crystal & case & theory & remark & energy of the transition state relative to the gas-phase reactant [eV] \\
\hline
HCOOH* dissociation into HCO* and OH* on Br-precovered Mo(110) (5.3 Br/nm²) & cell cross-section 1.12 nm^2 & rev-vdW-DF2 & this method missed its lab check on clean surfaces' barriers; the layer rearranges into a higher form than its reference, and a lower one may exist; any barrier to entering the layer is left out & -0.78 \\
SiH3Cl* → SiH3* + Cl* on O-precovered, Si-terminated tetragonal MoSi2(112) (12.1 O/nm²) & cell cross-section 1.24 nm^2 & rev-vdW-DF2 & this method missed its lab check on clean surfaces' barriers; the layer has a lower arrangement that the search missed; the surface itself rearranges; may include a further rebuilding of the surface & 0.69 \\
the reaction Rh(acac)(cod)* → Rh(CH3C(O)CHC(CH2)O)(cod)* + H* on Rh(111) precovered with 3.8 NH per nm² & 1.57 nm² cell, acac: acetylacetonate, cod: 1,5-cyclooctadiene & RPBE//rev-vdW-DF2 & the barrier may be too high, as the path starts above the reactants' lowest state; any barrier to entering the layer is left out & 2.27 \\
the reaction CH3OH* → CH2OH* + H* on Ru(0001) precovered with 1.3 (EtCp) per nm² & 1.59 nm² cell & r2SCAN+rVV10//rev-vdW-DF2 & the same calculation in rev-vdW-DF2 missed its lab check on clean surfaces' barriers; any barrier to entering the layer is left out & -0.07 \\
the reaction Si(CH3)3(OC(CH3)(CHC(CH3)(O)))* → Si(CH3)2(OC(CH3)(CHC(CH3)(O)))* + CH3* on Ir(111) & - & RPBE//rev-vdW-DF2 & - & 2.02 \\